Calculated properties

With RPA@r²SCAN, we obtain for intermetallic WRu in Imma, no. 74 a formation energy from the elements of 0.26 eV atom⁻¹.
With LDA, we obtain for Pt$_3$Ni$_2$GeSi$_4$ in Amm2, no. 38 (remark: doubtful: it includes the strain energy of another functional's geometry) a formation energy from the elements of -0.35 eV atom⁻¹.
Calculations on Pt$_2$MoTeSe$_5$ in Cm, no. 8 with MACE-MPA-0 (machine-learned potential) (remark: doubtful: it relaxed to a cell whose proportions differ from the given one's by over 8%) yield a formation energy from the elements of -0.34 eV atom⁻¹.
With HSE06, we obtain for intermetallic Ta$_7$Pd in Pm$\bar{3}$, no. 200 a formation energy from the elements of -0.13 eV atom⁻¹.